Simulation summary

Task: estimate the RPBE//r²SCAN+rVV10 result for the reaction O-Mo(NtBu)2(NMe2)* + H → O-Mo(NtBu)2* + HNMe2 (ligand's removal by a hydrogen atom; following O-H* + Mo(NtBu)2(NMe2)2 → O-Mo(NtBu)2(NMe2)* + HNMe2; the grafted Mo is bonded to one O of the surface) on α-cristobalite SiO2(101) with 4.9 single silanols per nm² (1.63 nm² cell) (remark: not checked against measurements; the surface has already gained unpaired spins).
Answer: activation barrier relative to the adsorbed state 0.16 eV

Q: What does r²SCAN + a Boltzmann size-effect model give for AlB2-type scandium diboride (P6/mmm, no. 191) ((0001) surface orientation, [11-20] transport direction, no grain boundaries, purely diffuse surface scattering) (remark: not checked against measurements; its bulk resistivity comes from a calculation that missed its lab check)?
A: The ρ_film (5 nm, 295 K) is 16.1 μΩ·cm, the ρ_film (10 nm, 295 K) is 12.3 μΩ·cm and the ρ_film (20 nm, 295 K) is 10.3 μΩ·cm.

Task: estimate the r²SCAN+rVV10 result for a shorted capacitor of tetragonal (P4mm) PbTiO3 (001) between VO2-ended SrVO3(001) electrodes (17 cation planes thick, ending in PbO, cubic perovskite SrVO3 strained to fit the film, abrupt single-domain model) (remark: not checked against measurements).
Answer: mid-film ε_⊥ (vs. bulk clamped to the film's in-plane lattice) -2.1 % and avg. out-of-plane polar cation–anion offset (bulk) 0.41 Å

Q: What does DFT-r2SCAN give for an O atom (bonded to 2 In and 2 Ga; 3.72 Å from the defect) at interstitial H (charge -1; as a hydroxyl; nearest metals Ga at 2.5 Å, Zn at 2.6 Å, Zn at 2.7 Å, In at 2.7 Å and Zn at 2.8 Å) in a-InGaZnO₄ model prepared by cooling at 270 K/ps (remark: not checked against measurements; a learned potential made the glass; it may ionize in a larger cell; metals trap two of the electrons, and in HSE06 such forms are almost never as stable as charge +1; includes a lasting rearrangement of the glass; without the cell's charged background, about 0.2 eV higher per unit of positive charge; with the core hole its sign may differ)?
A: The initial-state contribution to the O 1s binding energy shift from the average over O atoms in the defect-free film is 0.52 eV and the initial-state oxygen 1s core-electron binding energy minus that of the same atom without the defect is -0.04 eV.